Simulation summary

r²SCAN predicts that Sr2IrInN [P4/mmm] has a formation enthalpy of -0.58 eV atom⁻¹.
r²SCAN+U gives MgVP2O7 [P-1] an average vanadium spin moment with its induced spin polarisation included of 3 Bohr magnetons.
r²SCAN gives Ca2RhPt3Ga4 [P-4m2] a Ca 3d PDOS at E_F (states/eV/Ca atom) of 0.27, a Rh 4d PDOS at E_F (states/eV/Rh atom) of 0.29, a Pt 5d PDOS at E_F (states/eV/Pt atom) of 0.20, a Ga 4s PDOS at E_F (states/eV/Ga atom) of 0.065 and a Ga 4p PDOS at E_F (states/eV/Ga atom) of 0.39.
r²SCAN predicts that Na2Tl2OsO6 [C2/m] has a V_zz at the Na nucleus of -0.58 ×10²¹ V/m², an asymmetry parameter of the electric field gradient at Na of 0.96, a magnitude of the Na quadrupole coupling constant of 1.45 MHz, a max. NQR freq. (Na) of 0.829 MHz, a V_zz at the Tl nucleus of -12.0 ×10²¹ V/m² and an asymmetry parameter of the electric field gradient at Tl of 0.18.
r²SCAN+rVV10 predicts that BaPtAs [I41md] has an electronic density of states N(E_F) with SO coupling of 0.51 per eV per atom.
r²SCAN+U shifted to the HSE06 gap predicts that Co3(PO4)2·H2O [P21/c] has a refractive index extrapolated to infinite wavelength of 1.67, a clamped-ion dielectric permittivity ε(∞) of 2.80, a refractive index n (λ = 589 nm) of 1.69, a long-wavelength birefringence of 0.026, a Δn(589 nm) of 0.028 and an Abbe value of 50.
r²SCAN predicts that ThAu [Cmcm] has a Th atomic magnetic moment μ(Th) of 0.16 Bohr magnetons.
r²SCAN predicts that CaNiPt2 [R-3m] has a nearest-neighbour bond length d(Ni–Pt) of 2.53 Å, a nearest-neighbour bond length d(Ca–Pt) of 3.05 Å and a nearest-neighbour bond length d(Ca–Ni) of 3.10 Å.
r²SCAN gives CaNiIrGe2 [I-4m2] a reflectivity for light of wavelength 450 nm of 39 %, a reflectivity for light of wavelength 550 nm of 40 %, a reflectivity for light of wavelength 633 nm of 51 % and a reflectivity for light of wavelength 650 nm of 52 %.
r²SCAN predicts that Ti6Zn5Sn [Cmmm] has a magnetic moment per atom of 0.00 μ_B/atom.
r²SCAN+rVV10 gives Bi2GeTe4 [R-3m] an electron density-of-states effective mass of 0.70 m_0, an effective density of states at the conduction band edge at 300 K of 1.5e+19 cm^-3, an energy separation to the next conduction band of 0.02 eV, a valence-band hole effective mass of 0.25 m_0, a density-of-states mass m_d* for holes of 0.34 m_0 and an effective density of states at the valence band edge at 300 K of 5e+18 cm^-3.
r²SCAN gives Ni5P2 [Ibam] a worst-axis resistivity scaling figure of merit ρ_0 × λ of 16.7 ×10⁻¹⁶ Ω m².
r²SCAN predicts that Ca2Pd2As [Immm] has a magnitude of the As quadrupole coupling constant of 56.8 MHz and a max. NQR freq. (As) of 29.7 MHz.
r²SCAN predicts that Y2MnGa8 [P4/mmm] has a d(log moment)/d(log volume) of 1.09 and an inverse volume compressibility of 72.5 GPa.
r²SCAN predicts that YCo3Si7 [R-3c] has an absorptive part of the interband relative permittivity at 0.5 eV of 11, an absorptive part of the interband relative permittivity at 0.75 eV of 15, an absorptive part of the interband relative permittivity at 1 eV of 23, an absorptive part of the interband relative permittivity at 1.25 eV of 24, an absorptive part of the interband relative permittivity at 1.5 eV of 19 and an absorptive part of the interband relative permittivity at 2 eV of 24.
r²SCAN gives Sc5Mg [P4/mmm] a Bader partial charge averaged over Mg sites of -0.71 e.
r²SCAN+U predicts that CaBiNiO(PO4)2 [Pnma] has a N(E_F) of 0.11 per eV per atom.
r²SCAN gives RhPdCu [P4/nmm] an elastic tensor component C11 of 309 GPa, an elastic tensor component C12 of 137 GPa, an elastic tensor component C13 of 173 GPa, an elastic tensor component C33 of 232 GPa, an elastic tensor component C44 of 104 GPa and an elastic tensor component C66 of 69.0 GPa.
r²SCAN+rVV10 gives Ag2Te3 [Immm] a N(E_F) of 0.25 per eV per atom.
r²SCAN predicts that La2WN3 [Immm] (remark: metallic, and in good metals electrons carry most of the heat) has a bulk/shear modulus ratio of 1.90, a longitudinal sound velocity of 5.52 km s⁻¹, a v_t of 3.07 km s⁻¹, an average sound speed v_avg of 3.42 km s⁻¹, a Debye temp. of 405 K and a minimum lattice thermal conductivity of 1.0 W/m-K.
r²SCAN predicts that Ca10(PO4)6S [P-3] has an elastic tensor component C15 of -0.4 GPa.
r²SCAN predicts that V2P5 [Pnma] has a 3d orbital population per V atom (occupied states) of 4.1, a normalized first moment of the occupied V 3d projected density of states about E_F of -2.63 eV, a 3p orbital population per P atom (occupied states) of 3.4 and a normalized first moment of the occupied P 3p projected density of states about E_F of -4.88 eV.
r²SCAN predicts that AgAu2Zn [Cmmm] has an ω_p of 7.94 eV, an RMS Fermi velocity of 12.3 ×10⁵ m/s, a λ × ρ_0 of 9.92 ×10⁻¹⁶ Ω m², a ħω_p,min of 7.33 eV, an ω_p,max of 8.28 eV and a best-axis ρλ of 9.40 ×10⁻¹⁶ Ω m².
r²SCAN predicts that CaYCu2 [P4/mmm] has a calculated band gap of 0.00 eV.
r²SCAN predicts that Cs3Ag2InF9 [P-3m1] has a 5p orbital population per In atom (occupied states) of 0.6, a normalized first moment of the occupied In 5p projected density of states about E_F of -5.45 eV, a 2p orbital population per F atom (occupied states) of 5.7 and a normalized first moment of the occupied F 2p projected density of states about E_F of -3.78 eV.
r²SCAN gives YPd4Si2 [P42/mnm] a Bader partial charge averaged over Y sites of 1.80 e, a Bader partial charge averaged over Pd sites of -0.64 e and a Bader partial charge averaged over Si sites of 0.38 e.
r²SCAN gives Ca3Au4Al4 [Immm] a formation enthalpy of -0.74 eV atom⁻¹.
r²SCAN gives Ca6CuGa5 [Cmmm] a bandwidth of hyperbolic dispersion of 0.00 eV and an absorptive part ε_2 of the interband dielectric function averaged from 800 to 2500 nm of 20.
r²SCAN+rVV10 gives U(HPO3)2 [P-3m1] a 6d orbital population per U atom (occupied states) of 1.4, a mean energy of the filled uranium 6d states measured from the valence band edge of -6.18 eV, a 5f orbital population per U atom (occupied states) of 2.7, a mean energy of the filled uranium 5f states measured from the valence band edge of -1.19 eV, a 1s orbital population per H atom (occupied states) of 1.0 and a mean energy of the filled hydrogen 1s states measured from the valence band edge of -6.32 eV.
r²SCAN predicts that HfZrBiAs [P63mc] has an absorptive part ε_2 of the interband dielectric function averaged from 800 to 2500 nm of 34.
r²SCAN predicts that LaAsS [I4/mmm] has a Bader partial charge averaged over La sites of 1.82 e, a Bader partial charge averaged over As sites of -0.53 e and a Bader partial charge averaged over S sites of -1.28 e.
r²SCAN predicts that Ca3OSe2 [C2/c] has an elastic tensor component C44 of 35.7 GPa, an elastic tensor component C55 of 30.6 GPa, an elastic tensor component C66 of 23.9 GPa, an elastic tensor component C15 of -6.7 GPa, an elastic tensor component C25 of -1.3 GPa and an elastic tensor component C35 of 2.1 GPa.